In$_2$GaSb$_3$ (Cm, #8), arsenic incorporated on the antimony sublattice (AsSb) (next to 2 Ga and 2 In), on 1 of 15 sublattice sites / GGA-PBEsol / substitutional energy -0.12 eV